DFT results

Calculations on ordered Hf₀.₅Ti₀.₅Re (Fm3̄m) with PBE yield an E_form of -0.29 eV/atom.
Calculations on ZrOSCl₆ (P1̄) with HSE06 yield a calculated band gap of 4.54 eV.